Computed values

* NaAgBr6 (R-3): r2SCAN+SOC volume 29 Å³ per atom
* ZrScAg$_8$ (No. 83): DFT-PBEsol volume 17 Å³ per atom
* molybdenum diphosphide (MoP$_2$) (No. 36): DFT (r2SCAN) volume 15 Å³ per atom
* BaLa3Pd (Pm-3m): PET-OMat-S (machine-learned potential) volume 41 Å³ per atom